At the spin-polarised G₀W₀@HSE06 (with r²SCAN+U's spin-orbit coupling added) level, VMnO₃-II shows a CBM spin splitting (G0W0+SOC, HSE06 starting point) of 0.00 eV, a HSE06+G0W0 band gap with spin-orbit coupling of 1.66 eV and a HSE06+G0W0+SOC energy of the lowest empty d level relative to the conduction band minimum of 0.00 eV. According to spin-polarised G₀W₀@HSE06 (with r²SCAN+U's spin-orbit coupling added), MgFeTi4O10 (space group Amm2) has a CBM spin splitting (G0W0+SOC, HSE06 starting point) of 0.00 eV, a HSE06+G0W0 band gap with spin-orbit coupling of 1.82 eV and a HSE06+G0W0+SOC energy of the lowest empty d level relative to the conduction band minimum of 0.00 eV. At the spin-polarised G₀W₀@HSE06 (with r²SCAN+U's spin-orbit coupling added) level, VMnCuO₄ (space group Cmcm) shows a CBM spin splitting (G0W0+SOC, HSE06 starting point) of 0.00 eV, a HSE06+G0W0 band gap with spin-orbit coupling of 2.46 eV and a HSE06+G0W0+SOC energy of the lowest empty d level relative to the conduction band minimum of 0.00 eV.